Computed values

compound  system  method  remark  C_Q (e²qQ/h) of ¹⁷O [MHz]
underdense amorphous InGaZnO4 of density 5.24 g/cm³  O atom (bonded to 1 In, 1 Ga and 1 Zn; to 1 In, 1 Ga and 2 Zn without the defect; 3.37 Å from the defect) at interstitial H (charge -1; as a hydroxyl; nearest metals Ga at 2.5 Å, In at 2.6 Å, In at 2.9 Å, Ga at 2.9 Å and In at 3.0 Å)  HSE06 on r2SCAN geometries  such values missed their lab check; a learned potential made the glass; metals trap two of the electrons, and in HSE06 such forms are almost never as stable as charge +1; includes a lasting rearrangement of the glass  4.22